Computed values

OC(O)CHC(O)O* on Pt(111) | rev-vdW-DF2 | net Bader charge on the adsorbate: -0.97 e | work function change on adsorption (one adsorbate per 1.29 nm²): 0.70 eV | highest harmonic wavenumber of the adsorbate: 3030 cm-1
monoclinic Ga2O3, pair made of a H interstitial defect and the O vacancy, 3-fold Ga-coordinated O site, mean distance 1.91 Å, total magnetic moment 1 μB for q = +2 and 0 μB for q = +1, metastable configuration for q = +2 | HISS (remark: one charge is never the lowest (negative U); the pair isn't bound at some charges; the host also self-traps holes; from an extrapolated curve; such barriers missed their lab check, and real ones can be far lower) | Marcus capture barrier (hole capture at charge +1): 0.16 eV
bare (0001) face of ruthenium, reaction RuCp2 → C10H9Ru* + H* (by C-H scission; RuCp2 = bis(cyclopentadienyl)ruthenium) at a full inhibitor layer of bis(dimethylamino)dimethylsilane (bound by SiMe2(NMe2)2 → SiC6H17N2* + ½ H2; 1.9 per nm²), less one molecule per cell,, A = 1.57 nm², P = 10 Pa | transition-state theory on rev-vdW-DF2//r2SCAN+rVV10 (remark: not checked against measurements; from a constrained structure, not a true saddle; the top may be a constrained point on the way into the layer; with estimated vibrations) | Arrhenius activation energy of the reaction from the adsorbed state (250 °C): 0.33 eV | log10 of the rate constant of the reaction from the adsorbed state in s⁻¹ (250 °C): 9.1 | log10 of the reverse rate constant in s⁻¹ (250 °C): 2.6 | log10 of the reaction probability per collision (250 °C): -0.1
PH3(ads) on clean Pd(111), molecular adsorbate, areal density 0.95 nm⁻² | r2SCAN+rVV10 | net Bader charge on the adsorbate: 0.26 e | work function change on adsorption: -0.45 eV
amorphous InGaZnO_x (In/Ga/Zn molar ratio 1/3/6), O atom (bonded to 3 Ga at 1.83 to 2.05 Å), pristine structure from quench run 3 | r2SCAN with semicore states (remark: such values missed their lab check; a learned potential made the glass) | quadrupole coupling C_Q of ¹⁷O: 5.38 MHz
gas-phase ion-pair formation e⁻ + BCl2(dmae) → BCl(dmae)⁺ + Cl⁻ + e⁻, dmae: 2-dimethylaminoethoxo | r2SCAN-D4//ωB97X-D3(BJ) (remark: not checked against measurements) | thermochemical threshold energy at 0 K: 5.85 eV
amorphous In-Ga oxide (In:Ga = 2:1), O atom (bonded to 2 In and 1 Ga; to 3 In and 1 Ga without the defect; 2.21 Å from the defect) at an O vacancy (charge +2; the missing O was bonded to 3 In and 1 Ga; nearest metals Ga at 2.1 Å, In at 2.4 Å, In at 2.6 Å, Ga at 3.2 Å and In at 3.3 Å) | r²SCAN (remark: such values missed their lab check; a learned potential made the glass; the sign means little, as η is near 1) | quadrupole coupling C_Q of ¹⁷O: 3.64 MHz | field-gradient asymmetry η: 0.99
bare TiN(100) versus amorphous HfO2 with 6.7 OH per nm², initial uptake of tetrakis(dimethylamido)hafnium with no inhibitor, precursor pressure of 10 Pa | transition-state theory on r2SCAN+rVV10 (no better than guessing on published processes) (remark: this method missed its lab check on sticking probabilities; first steps on ideal surfaces, not a film's selectivity; one patch of a glass that a learned potential made; this approach missed its lab check on selectivity; uptake on TiN(100) may be too high) | log10 of the uptake rate on TiN(100) over that on HfO2 (150 °C): 0.0 | log10 of the uptake rate on TiN(100) over that on HfO2 (250 °C): 0.0 | log10 of the uptake rate on TiN(100) over that on HfO2 (350 °C): 0.0
gas-phase dissociative electron attachment e⁻ + SnF4(SMe2) → SnF3(SMe2)⁻ (as loosely held pieces) + F | ωB97M-V//ωB97X-D3(BJ) (remark: not checked against measurements) | thermochemical threshold energy at 0 K: 0.94 eV
(Y, P) co-doped anatase TiO2 (1 Y_Ti + 1 P_Ti in 8 f.u.), stress-free Cm structure, most stable atomic arrangement found | r2SCAN+rVV10 (remark: not checked against measurements; the anatase cell is partly reconstructed) | effective coordination number of Y: 6.7 | largest displacement of Y from its ideal site: 0.83 Å | mean bond length of P: 1.616 Å | shortest bond of P: 1.550 Å | effective coordination number of P: 4.6 | largest displacement of P from its ideal site: 0.86 Å
gas-phase reaction SiH2Me2 + H2O → SiHMe2(OH) + H2 | r2SCAN-D4//PBE0-D3(BJ) (remark: not checked against measurements; the barrier from the reactants' complex may be much higher) | activation enthalpy at 298 K (one step, from separated reactants): 132.8 kJ/mol
wurtzite AlN doped with 25% Sc on the cation sites, 0 GPa, Al36Sc12N48 quasirandom supercell, single configuration | HSE06 on r2SCAN+rVV10 geometries (remark: this method missed its lab check) | calculated band gap (counting any defect levels): 4.8 eV
bare anatase TiO2(101), ordered monolayer of the carboxylic acid C12H24O2 (R-COOH → RCOO* + H*, R = undecyl, H* on a surface anion), 3.45 molecules per nm², 2 per cell | r2SCAN+rVV10 on rev-vdW-DF2 geometries (remark: not checked against measurements) | reaction energy per molecule (from the uncoated surface and the gas, negative if favourable): -2.25 eV
clean GaN(10-10), strained by +3.0% in its plane, neutral Si atom on Ga's site, 1.40 nm² cell | RPBE//r2SCAN+rVV10 (remark: r2SCAN+rVV10 missed its lab check; may include the trapping of the dopant's carrier) | segregation energy from the sixth atomic layer to the top atomic layer (negative if favourable): 0.09 eV | segregation energy from the sixth atomic layer to the second atomic layer (negative if favourable): -0.74 eV | segregation energy from the sixth atomic layer to the third atomic layer (negative if favourable): 0.06 eV | segregation energy from the sixth atomic layer to the fourth atomic layer (negative if favourable): -0.19 eV
rutile TiO2 with 1 Dy for Ti and 1 F for O in 8 formula units, lowest arrangement found, stress-free, space group Cm, the ideal rutile cell's axes a ≤ b | PBEsol (remark: not checked against measurements; undoped rutile TiO2 comes out much too soft; includes local shifts around the defects) | mean polar displacement of Ti along a: 0.058 Å | mean polar displacement of Ti along b: 0.058 Å | mean polar displacement of Ti along c: 0.004 Å | ionic polarization from formal charges: 14.9 μC/cm²
ZrI2⁻ + I dissociation channel of electron attachment to an isolated ZrI3 molecule | ωB97M-V//ωB97X-D3(BJ) (remark: not checked against measurements; includes a large, rough spin-orbit shift; a ground state's spin is unsure) | thermochemical threshold energy at 0 K: 1.85 eV